First-principles data

Task: estimate the r2SCAN result for an In atom (neighbours O at 2.06, 2.11, 2.20, 2.28 and 2.60 Å; nearest metal In at 3.23 Å; 2.1 Å from the defect) at an O vacancy holding one H (charge 0; as H on metal; the missing O was bonded to 2 In and 2 Zn; nearest metals Zn at 2.0 Å, In at 2.1 Å, In at 2.1 Å, Zn at 3.2 Å and Zn at 3.5 Å) in amorphous 5:1:3 indium-gallium-zinc oxide (remark: not checked against measurements; a learned potential made the glass; it may ionize in a larger cell; this method's Ga and In couplings were 30 to 70% too small in two measured radicals; the isotropic part lacks core polarization; this form is never the stable one in HSE06).
Answer: ¹¹⁵In isotropic hyperfine coupling constant 1158 MHz, ¹¹⁵In hyperfine interaction along the principal axis of weakest coupling 1127 MHz, principal hyperfine parameter A_ii of ¹¹⁵In (second largest in magnitude) 1131 MHz and largest-magnitude eigenvalue of the In-115 hyperfine matrix 1216 MHz

Task: estimate the HSE06 on r2SCAN geometries result for an In atom (neighbours O at 2.04, 2.07, 2.12, 2.14 and 2.20 Å; nearest metal Ga at 3.15 Å; 3.76 Å from the defect) at an O vacancy holding one H (charge 0; as H on metal; the missing O was bonded to 1 In, 2 Ga and 1 Zn; nearest metals Ga at 1.8 Å, Zn at 2.1 Å, In at 2.3 Å, Ga at 2.4 Å and In at 3.3 Å) in amorphous form of InGaZnO₄ (remark: not checked against measurements; a learned potential made the glass; it may ionize in a larger cell; this method's Ga and In couplings were 30 to 70% too small in two measured radicals; the isotropic part lacks core polarization; this form is never the stable one in HSE06).
Answer: ¹¹⁵In isotropic hyperfine coupling constant 109 MHz, ¹¹⁵In hyperfine interaction along the principal axis of weakest coupling 106 MHz, principal hyperfine parameter A_ii of ¹¹⁵In (second largest in magnitude) 107 MHz and largest-magnitude eigenvalue of the In-115 hyperfine matrix 115 MHz

Task: estimate the r2SCAN result for an In atom (neighbours O at 2.04, 2.11, 2.12, 2.14 and 2.28 Å; nearest metal Zn at 3.04 Å; 2.24 Å from the defect) at an O vacancy with one H 2.7 Å away (charge 0; as H on metal; the missing O was bonded to 2 In and 1 Zn; the metals nearest to the vacant site are In at 1.7 Å, Zn at 2.1 Å, In at 2.2 Å, In at 3.1 Å and Zn at 3.7 Å) in amorphous indium zinc oxide with an atomic In:Zn ratio of 1:1 (remark: not checked against measurements; a learned potential made the glass; this method's Ga and In couplings were 30 to 70% too small in two measured radicals; the isotropic part lacks core polarization; this form is never the stable one in HSE06).
Answer: ¹¹⁵In isotropic hyperfine coupling constant 13.9 MHz, ¹¹⁵In hyperfine interaction along the principal axis of weakest coupling 6.9 MHz, principal hyperfine parameter A_ii of ¹¹⁵In (second largest in magnitude) 8.0 MHz and largest-magnitude eigenvalue of the In-115 hyperfine matrix 26.9 MHz

Q: What does r2SCAN give for an In atom (neighbours O at 2.13, 2.14, 2.16, 2.19, 2.31 and 2.35 Å; nearest metal Zn at 3.00 Å; 5.01 Å from the defect) at an O vacancy holding one H (charge 0; as H on metal; the missing O was bonded to 2 In and 2 Zn; nearest metals In at 1.7 Å, In at 2.1 Å, Zn at 2.5 Å, Zn at 2.7 Å and Zn at 2.9 Å) in amorphous 5:1:6 indium-gallium-zinc oxide (remark: not checked against measurements; a learned potential made the glass; it may ionize in a larger cell; this method's Ga and In couplings were 30 to 70% too small in two measured radicals; the isotropic part lacks core polarization; this form is never the stable one in HSE06)?
A: The ¹¹⁵In isotropic hyperfine coupling constant is 49.6 MHz, the ¹¹⁵In hyperfine interaction along the principal axis of weakest coupling is 48.0 MHz, the principal hyperfine parameter A_ii of ¹¹⁵In (second largest in magnitude) is 48.1 MHz and the largest-magnitude eigenvalue of the In-115 hyperfine matrix is 52.7 MHz.

Q: What does r2SCAN give for an In atom (neighbours O at 2.16, 2.20, 2.21, 2.21, 2.24 and 2.34 Å; nearest metal Ga at 3.05 Å; 6.21 Å from the defect) at an O vacancy holding one H (charge 0; as H on metal; the missing O was bonded to 1 In and 2 Ga; nearest metals In at 2.1 Å, Ga at 2.1 Å, Ga at 2.2 Å, Ga at 3.1 Å and In at 3.4 Å) in amorphous indium gallium oxide with an atomic In:Ga ratio of 1:1 (remark: not checked against measurements; a learned potential made the glass; this method's Ga and In couplings were 30 to 70% too small in two measured radicals; the isotropic part lacks core polarization; this form is never the stable one in HSE06)?
A: The ¹¹⁵In isotropic hyperfine coupling constant is 127 MHz, the ¹¹⁵In hyperfine interaction along the principal axis of weakest coupling is 124 MHz, the principal hyperfine parameter A_ii of ¹¹⁵In (second largest in magnitude) is 125 MHz and the largest-magnitude eigenvalue of the In-115 hyperfine matrix is 131 MHz.

Task: estimate the LAK on r2SCAN geometries result for an In atom (neighbours O at 2.08, 2.10, 2.12 and 2.14 Å; nearest metal Ga at 2.99 Å; 1.84 Å from the defect) at an O vacancy with one H 3.4 Å away (charge 0; as H on metal; the missing O was bonded to 3 In and 1 Zn; the metals nearest to the vacant site are Ga at 1.7 Å, In at 1.8 Å, In at 2.3 Å, Zn at 2.9 Å and In at 3.6 Å) in amorphous In-Ga-Zn oxide (In:Ga:Zn = 2:1:1) (remark: not checked against measurements; a learned potential made the glass; the isotropic part lacks core polarization; this form is never the stable one in HSE06).
Answer: ¹¹⁵In isotropic hyperfine coupling constant 451 MHz, ¹¹⁵In hyperfine interaction along the principal axis of weakest coupling 423 MHz, principal hyperfine parameter A_ii of ¹¹⁵In (second largest in magnitude) 426 MHz and largest-magnitude eigenvalue of the In-115 hyperfine matrix 504 MHz

Q: What does LAK on r2SCAN geometries give for an In atom (neighbours O at 2.05, 2.06, 2.13, 2.17 and 2.20 Å; nearest metal In at 3.38 Å; 5.12 Å from the defect) at an O vacancy with one H 2.7 Å away (charge 0; as H on metal; the missing O was bonded to 1 In, 1 Ga and 2 Zn; the metals nearest to the vacant site are Ga at 1.7 Å, In at 2.0 Å, Zn at 2.8 Å, Zn at 3.0 Å and Zn at 3.0 Å) in amorphous 3:1:2 indium-gallium-zinc oxide (remark: not checked against measurements; a learned potential made the glass; it may ionize in a larger cell; the isotropic part lacks core polarization; this form is never the stable one in HSE06)?
A: The ¹¹⁵In isotropic hyperfine coupling constant is 92.0 MHz, the ¹¹⁵In hyperfine interaction along the principal axis of weakest coupling is 88.0 MHz, the principal hyperfine parameter A_ii of ¹¹⁵In (second largest in magnitude) is 89.0 MHz and the largest-magnitude eigenvalue of the In-115 hyperfine matrix is 98.0 MHz.

Q: What does r2SCAN give for an In atom (neighbours O at 2.03, 2.09, 2.14, 2.24 and 2.46 Å; nearest metal Ga at 3.19 Å; 2.17 Å from the defect) at an O vacancy with one H 2.3 Å away (charge 0; as H on metal; the missing O was bonded to 1 In and 2 Ga; the metals nearest to the vacant site are Ga at 1.7 Å, Ga at 2.0 Å, In at 2.2 Å, Zn at 3.1 Å and Ga at 3.2 Å) in amorphous 1:4:1 indium-gallium-zinc oxide (remark: not checked against measurements; a learned potential made the glass; this method's Ga and In couplings were 30 to 70% too small in two measured radicals; the isotropic part lacks core polarization; this form is never the stable one in HSE06)?
A: The ¹¹⁵In isotropic hyperfine coupling constant is 215 MHz, the ¹¹⁵In hyperfine interaction along the principal axis of weakest coupling is 207 MHz, the principal hyperfine parameter A_ii of ¹¹⁵In (second largest in magnitude) is 208 MHz and the largest-magnitude eigenvalue of the In-115 hyperfine matrix is 230 MHz.

Task: estimate the r2SCAN result for an In atom (neighbours O at 2.09, 2.12, 2.18, 2.19 and 2.31 Å; H at 2.06 Å; nearest metal Zn at 3.12 Å; 2.06 Å from the defect) at an O vacancy holding one H (charge 0; as H on metal; the missing O was bonded to 1 In and 2 Zn; nearest metals Zn at 1.9 Å, In at 2.2 Å, Zn at 2.2 Å, In at 2.8 Å and Zn at 3.1 Å) in amorphous 2:1:3 indium-gallium-zinc oxide (remark: not checked against measurements; a learned potential made the glass; it may ionize in a larger cell; this method's Ga and In couplings were 30 to 70% too small in two measured radicals; the isotropic part lacks core polarization; this form is never the stable one in HSE06).
Answer: ¹¹⁵In isotropic hyperfine coupling constant 65.9 MHz, ¹¹⁵In hyperfine interaction along the principal axis of weakest coupling 58.8 MHz, principal hyperfine parameter A_ii of ¹¹⁵In (second largest in magnitude) 59.9 MHz and largest-magnitude eigenvalue of the In-115 hyperfine matrix 78.9 MHz

Q: What does r2SCAN give for an In atom (neighbours O at 2.06, 2.14, 2.26, 2.27, 2.32 and 2.40 Å; nearest metal In at 3.19 Å; 5.8 Å from the defect) at an O vacancy holding one H (charge 0; as H on metal; the missing O was bonded to 4 In; nearest metals In at 2.4 Å, In at 2.5 Å, In at 2.5 Å, In at 2.5 Å and In at 2.6 Å) in amorphous form of In₂O₃ (remark: not checked against measurements; a learned potential made the glass; it may ionize in a larger cell; this method's Ga and In couplings were 30 to 70% too small in two measured radicals; the isotropic part lacks core polarization; this form is never the stable one in HSE06)?
A: The ¹¹⁵In isotropic hyperfine coupling constant is 102 MHz, the ¹¹⁵In hyperfine interaction along the principal axis of weakest coupling is 99.0 MHz, the principal hyperfine parameter A_ii of ¹¹⁵In (second largest in magnitude) is 100 MHz and the largest-magnitude eigenvalue of the In-115 hyperfine matrix is 106 MHz.

Task: estimate the r2SCAN result for an In atom (neighbours O at 2.09, 2.11, 2.11, 2.15 and 2.31 Å; nearest metal Ga at 3.09 Å; 4.06 Å from the defect) at an O vacancy holding one H (charge 0; as H on metal; the missing O was bonded to 2 In and 2 Ga; nearest metals Ga at 1.7 Å, Ga at 2.3 Å, In at 2.4 Å, In at 2.6 Å and Ga at 3.6 Å) in amorphous indium gallium oxide with an atomic In:Ga ratio of 1:2 (remark: not checked against measurements; a learned potential made the glass; it may ionize in a larger cell; this method's Ga and In couplings were 30 to 70% too small in two measured radicals; the isotropic part lacks core polarization; this form is never the stable one in HSE06).
Answer: ¹¹⁵In isotropic hyperfine coupling constant 125 MHz, ¹¹⁵In hyperfine interaction along the principal axis of weakest coupling 123 MHz, principal hyperfine parameter A_ii of ¹¹⁵In (second largest in magnitude) 123 MHz and largest-magnitude eigenvalue of the In-115 hyperfine matrix 130 MHz

Task: estimate the LAK on r2SCAN geometries result for an In atom (neighbours O at 2.06, 2.06, 2.19 and 2.20 Å; nearest metal Zn at 2.73 Å; 1.78 Å from the defect) with the most spin in its sphere at an O vacancy with one H 2.6 Å away (charge 0; as H on metal; the missing O was bonded to 3 In and 1 Zn; the metals nearest to the vacant site are In at 1.8 Å, Zn at 1.9 Å, In at 2.2 Å, In at 2.7 Å and In at 3.4 Å) in amorphous indium zinc oxide with an atomic In:Zn ratio of 2:1 (remark: not checked against measurements; a learned potential made the glass; the structure isn't a minimum in HSE06; it may ionize in a larger cell; the isotropic part lacks core polarization; this form is never the stable one in HSE06).
Answer: ¹¹⁵In isotropic hyperfine coupling constant 1832 MHz, ¹¹⁵In hyperfine interaction along the principal axis of weakest coupling 1730 MHz, principal hyperfine parameter A_ii of ¹¹⁵In (second largest in magnitude) 1735 MHz and largest-magnitude eigenvalue of the In-115 hyperfine matrix 2031 MHz

Q: What does r2SCAN give for an In atom (neighbours O at 2.06, 2.13, 2.16, 2.17 and 2.25 Å; nearest metal Zn at 3.05 Å; 5.23 Å from the defect) at an O vacancy holding one H (charge 0; as H on metal; the missing O was bonded to 2 Ga and 1 Zn; nearest metals Ga at 1.7 Å, Zn at 1.9 Å, Ga at 2.3 Å, Zn at 3.0 Å and In at 3.4 Å) in amorphous 2:1:2 indium-gallium-zinc oxide (remark: not checked against measurements; a learned potential made the glass; it may ionize in a larger cell; this method's Ga and In couplings were 30 to 70% too small in two measured radicals; the isotropic part lacks core polarization; this form is never the stable one in HSE06)?
A: The ¹¹⁵In isotropic hyperfine coupling constant is 199 MHz, the ¹¹⁵In hyperfine interaction along the principal axis of weakest coupling is 198 MHz, the principal hyperfine parameter A_ii of ¹¹⁵In (second largest in magnitude) is 198 MHz and the largest-magnitude eigenvalue of the In-115 hyperfine matrix is 200 MHz.

Q: What does HSE06 on r2SCAN geometries give for an In atom (neighbours O at 2.11, 2.19, 2.19, 2.26, 2.29 and 2.35 Å; nearest metal Ga at 3.12 Å; 4.2 Å from the defect) at an O vacancy with one H 3.7 Å away (charge 0; as H on metal; the missing O was bonded to 1 In and 2 Ga; the metals nearest to the vacant site are In at 1.7 Å, Ga at 1.8 Å, In at 2.7 Å, Ga at 2.8 Å and Ga at 3.2 Å) in amorphous In-Ga-Zn oxide (In:Ga:Zn = 1:2:1) (remark: not checked against measurements; a learned potential made the glass; it may ionize in a larger cell; this method's Ga and In couplings were 30 to 70% too small in two measured radicals; the isotropic part lacks core polarization; this form is never the stable one in HSE06)?
A: The ¹¹⁵In isotropic hyperfine coupling constant is 136 MHz, the ¹¹⁵In hyperfine interaction along the principal axis of weakest coupling is 133 MHz, the principal hyperfine parameter A_ii of ¹¹⁵In (second largest in magnitude) is 134 MHz and the largest-magnitude eigenvalue of the In-115 hyperfine matrix is 142 MHz.